First-principles data

With r2SCAN meta-GGA, we obtain for a Zn atom (bonded to 4 O; 2.93 Å from the defect) at interstitial H (charge +1; as a hydroxyl; nearest metals Zn at 2.4 Å, Ga at 2.5 Å, In at 2.8 Å, In at 2.9 Å and Zn at 2.9 Å) in amorphous InGaZnO4 (remark: such values missed their lab check; a learned potential made the glass; includes a lasting rearrangement of the glass) a quadrupole coupling C_Q of ⁶⁷Zn of 16.0 MHz and a field-gradient asymmetry η of 0.33.